Calculated properties

crystal	symmetry	case	method	remark	result
ordered Hf₀.₅Zr₀.₅O₂	Pc, no. 7	strontium at the hafnium position neighboring titanium at the hafnium position (Sr_Hf–Ti_Hf), ordered alloy	HSE06 hybrid DFT	the host may rearrange around Sr_Hf–Ti_Hf(0)	total magnetisation (charge state 0) 0 Bohr magnetons
beta-Ga2O3	C2/m	Ge on Ga's site next to Zr on Ga's site	HSE06 hybrid DFT	-	total magnetisation (charge state +2) 0 Bohr magnetons
hexagonal lanthanum(III) oxide	-	oxygen vacancy neighboring interstitial hydrogen (V_O–Hᵢ)	HSE06 hybrid DFT	-	total magnetisation (charge state +3) 0 Bohr magnetons; total magnetisation (charge state -3) 2 Bohr magnetons
monoclinic hafnium dioxide	P2₁/c, no. 14	sulfur at the oxygen position neighboring the oxygen vacancy (S_O–V_O)	HSE06 hybrid DFT	S_O–v_O(+6) is lower with its parts further apart; S_O–v_O(+6) has rearranged away from the named sites; S_O–v_O(+6) may not be converged; the host may rearrange around S_O–v_O(+6); a level of S_O–v_O may be missing	total magnetisation (charge state +6) 0 Bohr magnetons
romarchite (stannous oxide)	-	nitrogen at the oxygen position neighboring yttrium at the tin position (N_O–Y_Sn)	HSE06 hybrid DFT	N_O–Y_Sn(0) has rearranged away from the named sites	total magnetisation (charge state 0) 0 Bohr magnetons
InGaZnO₄ (indium gallium zinc oxide)	P2/m, no. 10	nitrogen at the oxygen position neighboring the gallium vacancy (N_O–V_Ga), ordered alloy	HSE06 hybrid DFT	the host may rearrange around N_O–v_Ga(0)	total magnetisation (charge state 0) 2 Bohr magnetons
2H-MoS2	P63/mmc	Ta on Mo's site next to a vacancy of Mo	HSE06 hybrid DFT	another spin is within 0.1 eV	total magnetisation (charge state 0) 1 Bohr magnetons; total magnetisation (charge state -1) 0 Bohr magnetons; total magnetisation (charge state -2) 1 Bohr magnetons
GaN (gallium(III) nitride)	-	silicon at the gallium position neighboring silicon at the gallium position (Si_Ga–Si_Ga)	HSE06 hybrid DFT	-	total magnetisation (charge state +2) 0 Bohr magnetons
zinc-blende SiGe	F-43m	As on Si's site next to a vacancy of Ge, an ordered alloy	HSE06 hybrid DFT	As_Si–v_Ge(-2) can rearrange into a lower defect	total magnetisation (charge state -2) 1 Bohr magnetons
Ge (germanium)	-	indium at a substitutional site neighboring silicon at a substitutional site (In_Ge–Si_Ge)	HSE06 hybrid DFT	-	total magnetisation (charge state -1) 0 Bohr magnetons
monoclinic ZrO2	P21/c	Cl on O's site next to a vacancy of Zr	HSE06 hybrid DFT	Cl_O–v_Zr(+1) can rearrange into a lower defect; the host may rearrange around Cl_O–v_Zr(+1); Cl_O–v_Zr can rearrange into a lower defect	total magnetisation (charge state +1) 0 Bohr magnetons
ZnO (zinc(II) oxide)	-	chlorine at the oxygen position neighboring magnesium at the zinc position (Cl_O–Mg_Zn)	HSE06 hybrid DFT	-	total magnetisation (charge state +1) 0 Bohr magnetons
bixbyite indium sesquioxide	Ia-3, no. 206	silicon at the indium position neighboring the indium vacancy (Si_In–V_In)	HSE06 hybrid DFT	the host may rearrange around Si_In–v_In(+1)	total magnetisation (charge state +1) 1 Bohr magnetons
zinc-blende InP	F-43m	Be on In's site next to Cd on In's site	HSE06 hybrid DFT	the host may rearrange around Be_In–Cd_In(0)	total magnetisation (charge state 0) 0 Bohr magnetons
GaAs (gallium(III) arsenide)	-	oxygen at the arsenic position neighboring the gallium vacancy (O_As–V_Ga)	HSE06 hybrid DFT	-	total magnetisation (charge state 0) 2 Bohr magnetons; total magnetisation (charge state -1) 1 Bohr magnetons; total magnetisation (charge state -2) 0 Bohr magnetons
Cu₂O (dicopper oxide)	Pn-3m, no. 224	sodium at the copper position (Na_Cu)	HSE06 hybrid DFT	-	total magnetisation (charge state 0) 0 Bohr magnetons